First-principles data

Calculations on NaAgF2 in P21/m (+1% uniaxial strain along [100]) with PBEsol yield a lowest q = 0 optical phonon frequency ν_opt (minus sign if imaginary) of 58.44 cm-1.

With PBEsol, we obtain for chromium nickel selenide (CrNiSe2) in #162 (remark: not the ground state) a lowest q = 0 optical phonon frequency ν_opt (minus sign if imaginary) of 56.41 cm-1.

With PBEsol, we obtain for NiAs-type vanadium monosulfide in #194 a lowest q = 0 optical phonon frequency ν_opt (minus sign if imaginary) of 208.0 cm-1.

Calculations on Cd2Zn3S2Se3 in #160 (+2% (11-20) biaxial strain, out-of-plane dimension fixed) with r2SCAN yield a lowest q = 0 optical phonon frequency ν_opt (minus sign if imaginary) of 31.44 cm-1.

With PET-OMat-S (machine-learned potential), we obtain for ScZn2Al3 in P6/mmm a lowest q = 0 optical phonon frequency ν_opt (minus sign if imaginary) of 31.89 cm-1.

Calculations on PbSn4SeTe4 in #107 with PBEsol yield a lowest q = 0 optical phonon frequency ν_opt (minus sign if imaginary) of -56.80 cm-1.

Calculations on AgInTe2 (silver indium telluride) in #160 with HSE06 yield a lowest q = 0 optical phonon frequency ν_opt (minus sign if imaginary) of 27.70 cm-1.

Calculations on the Pt-Cu compound Pt4Cu in #139 with PET-OMat-S (machine-learned potential) yield a lowest q = 0 optical phonon frequency ν_opt (minus sign if imaginary) of 55.58 cm-1.

Calculations on the Co-Ni compound CoNi5 in #123 (uniaxially strained by +0.8% along [110]) with PBEsol yield a lowest q = 0 optical phonon frequency ν_opt (minus sign if imaginary) of 114.0 cm-1.

With SevenNet-0 (machine-learned potential), we obtain for MnRh2 in C2/m (remark: not the ground state) a lowest q = 0 optical phonon frequency ν_opt (minus sign if imaginary) of 94.90 cm-1.

With EAM (force field), we obtain for theta-Al2Cu in I4/mcm a lowest q = 0 optical phonon frequency ν_opt (minus sign if imaginary) of 62.07 cm-1.

With PBEsol, we obtain for Ta5Mo in P-3m1 a lowest q = 0 optical phonon frequency ν_opt (minus sign if imaginary) of 106.3 cm-1, a phonon contribution to the basal-plane electrical resistivity at 300 K of 16.73 μΩ-cm, a phonon-limited electrical resistivity ρ_c at 300 K of 16.59 μΩ-cm, a λ_ep of 0.670 and an electronic mean free path ℓ at 300 K of 4.273 nm.

Calculations on wurtzite GaN in P63mc (+6.75% shear strain between [1-100] and [11-20]) with PBEsol+D4 yield a lowest q = 0 optical phonon frequency ν_opt (minus sign if imaginary) of 131.8 cm-1.

With r2SCAN, we obtain for the Mn-Fe-Ru compound Mn2FeRu in #25 (at p = 4 GPa) a lowest q = 0 optical phonon frequency ν_opt (minus sign if imaginary) of 151.8 cm-1.

Calculations on CaCu3B in P4mm with HSE06 yield a lowest q = 0 optical phonon frequency ν_opt (minus sign if imaginary) of 76.24 cm-1.

Calculations on Al3AsSb2 in I-4m2 with PET-OMAD-S+D3(BJ) (machine-learned potential) yield a lowest q = 0 optical phonon frequency ν_opt (minus sign if imaginary) of 57.96 cm-1.

With PET-OMat-S (machine-learned potential), we obtain for manganese indium gallium carbide (Mn6InGaC2) in #225 (uniaxially strained by +2% along [001]) a lowest q = 0 optical phonon frequency ν_opt (minus sign if imaginary) of 113.6 cm-1.

With PBEsol, we obtain for Ti6InSb2 in P-62m a lowest q = 0 optical phonon frequency ν_opt (minus sign if imaginary) of 83.88 cm-1.

With PET-OMAD-S+D3(BJ) (machine-learned potential), we obtain for SiCl3 in #148 a lowest q = 0 optical phonon frequency ν_opt (minus sign if imaginary) of 33.20 cm-1.

With PBEsol, we obtain for Ag2AlGaS4 in I-4 a lowest q = 0 optical phonon frequency ν_opt (minus sign if imaginary) of 35.11 cm-1, an average ε_∞ of 6.780, a zero-frequency electronic refractive index (directional average) of 2.604 and an extraordinary minus ordinary refractive index of -0.056.

With r2SCAN, we obtain for copper indium gallium telluride (Cu2InGaTe4) in #121 a lowest q = 0 optical phonon frequency ν_opt (minus sign if imaginary) of 51.37 cm-1.

With r²SCAN+D3(BJ)-ATM, we obtain for strontium zirconium titanium oxide (Sr2ZrTiO6) in #12 a lowest q = 0 optical phonon frequency ν_opt (minus sign if imaginary) of 60.03 cm-1, an average ε_∞ of 4.835 and a zero-frequency electronic refractive index (directional average) of 2.199.

Calculations on CsTaOBrF3 in #1 with r²SCAN+D3(BJ) yield a lowest q = 0 optical phonon frequency ν_opt (minus sign if imaginary) of 61.39 cm-1, an average ε_∞ of 2.643 and a zero-frequency electronic refractive index (directional average) of 1.626.

With r2SCAN, we obtain for Ga2AlNSb2 in #119 a lowest q = 0 optical phonon frequency ν_opt (minus sign if imaginary) of -231.0 cm-1.

Calculations on Cd2GaPN4 in #31 (in the unit cell of Cd2InPN4) with r2SCAN yield a lowest q = 0 optical phonon frequency ν_opt (minus sign if imaginary) of 79.03 cm-1.

Calculations on Ti5In in P-62m (-1% biaxial strain in the (0001) plane) with r2SCAN yield a lowest q = 0 optical phonon frequency ν_opt (minus sign if imaginary) of 124.6 cm-1.

Calculations on Ba2IrH5 in I4mm with MACE-MPA-0 (machine-learned potential) yield a lowest q = 0 optical phonon frequency ν_opt (minus sign if imaginary) of 87.69 cm-1.

With HSE06, we obtain for ordered Cd0.2Zn0.8Se in #160 (-2.25% (0001) biaxial strain, out-of-plane dimension fixed) a lowest q = 0 optical phonon frequency ν_opt (minus sign if imaginary) of 30.11 cm-1.

With r2SCAN, we obtain for alpha-copper indium diselenide (+2.4% (110) biaxial strain, out-of-plane dimension fixed) a lowest q = 0 optical phonon frequency ν_opt (minus sign if imaginary) of 60.37 cm-1.

Calculations on O (oxygen) in #136 (at p = 4.5 GPa) with HSE06+D3 (remark: doubtful: two programs disagree under rVV10) yield a lowest q = 0 optical phonon frequency ν_opt (minus sign if imaginary) of 62.39 cm-1.

Calculations on Cd3Hg2STe4 in #44 with PET-OMAD-S (machine-learned potential) yield a lowest q = 0 optical phonon frequency ν_opt (minus sign if imaginary) of 15.01 cm-1, an orientation-averaged phonon thermal conductivity at 300 K of 0.788 W/(m·K) and an orientation-averaged phonon thermal conductivity at 300 K for isotopically pure material of 0.792 W/(m·K).

Calculations on the Ta-Co compound Ta2Co in #140 with HSE06 yield a lowest q = 0 optical phonon frequency ν_opt (minus sign if imaginary) of 71.55 cm-1.